Calculated properties

spin-polarized r²SCAN+rVV10 on geometries relaxed without spin predicts that a wurtzite Al0.67Sc0.33N(0001) capacitor with short-circuited Pt(111) electrodes (8 cation planes thick, ordered alloy with zigzag chains of the rarer cation, fcc Pt strained to fit the film, abrupt single-domain model, with 1/3 N removed for each outermost cation at its top interface, polarized away from the top interface) (remark: not checked against measurements; includes any change in the interface's reconstruction) has an energy change from the stoichiometric interface (relative to N2 at 0 K, uncorrected) of 1.31 eV per N removed. PBEsol on r²SCAN+rVV10 geometries gives a shorted capacitor of wurtzite Al0.67Sc0.33N (0001) between Al(111) electrodes (8 cation planes thick, ordered alloy with zigzag chains of the rarer cation, fcc Al strained to fit the film, abrupt single-domain model, with 1/3 N removed for each outermost cation at its top interface, polarized toward the top interface) (remark: not checked against measurements; an electrode reconstructed; an electrode reconstructed in the reference capacitor; includes any change in the interface's reconstruction) an energy change from the stoichiometric interface (relative to N2 at 0 K, uncorrected) of 3.64 eV per N removed.